Crystal & System & Functional & Remark & Transition level above valence band of monoclinic HfO2 (+1/0) [eV] & Transition level below conduction band of monoclinic HfO2 (+1/0) [eV] & Transition level above valence band of amorphous SiO2 (+1/0) [eV] & Transition level below conduction band of amorphous SiO2 (+1/0) [eV] \\
\hline
H atom in an interstitial position near the boundary between monoclinic HfO2(001) and amorphous SiO2 & depth of 0.9 Å in amorphous SiO2 from interface 1, 1 O neighbor(s) in charge state +1, 1 Si neighbor(s) in charge state -1 & HSE06 hybrid DFT & one site in one model; one charge is only metastable; the H stays a proton, with its electrons on the stack's own atoms; this method missed its lab check & 5.91 & -0.23 & 6.45 & 1.02 \\